Simulation summary

When CoHo14Mg6Rh3 (space group Cm) is calculated with PBE, the volume is 25.9 Å³ per atom.
We ran PBE on PbCdS2 (space group P3m1) (at 2 GPa) and found that its calculated smallest direct gap is 1.864 eV.
We ran PBEsol on GaN2Sc (space group R-3m) (in the ScInN2 lattice) and found that its lowest optical phonon at the zone centre (negative if imaginary) is -36.89 cm⁻¹.
When MoN (space group P63/mmc) (uniaxial strain ∥ [11-20]: +1.6%) is calculated with SevenNet-0 (machine-learned potential), the energy relative to the unstrained cell is 1.879 meV/atom and the uniaxial stress, positive in tension is 3.818 GPa.